First-principles data

With PBEsol0, we obtain for C₁₈H₁₆N₂O₄ (P1̄, triclinic) (biaxially strained by -3% in the (100) plane) a computed band gap Eg of 4.20 eV.
Calculations on thiogallate-type CdAl₂Se₄ (biaxially strained by -0.8% in the (001) plane) with LDA yield an electron effective mass m* of 0.18 m_0.